First-principles data

DFT-HSE06 gives substitutional S complexed with a monovacancy (S(Si)–V(Si)) in Si (charge +1, spin 1/2, about Cs symmetry, nucleus: S with 3 Si at 2.31 to 2.32 Å, part of the defect, 4.03 Å from the atom with the most spin) (remark: rough, as it's sensitive to the k-mesh; the isotropic part lacks core polarization) a ³³S principal hyperfine coupling constant of smallest magnitude of 1.41 MHz, an intermediate-magnitude principal value of the ³³S hyperfine tensor of 1.52 MHz and a sulfur-33 hyperfine interaction principal value of greatest magnitude of 2.37 MHz.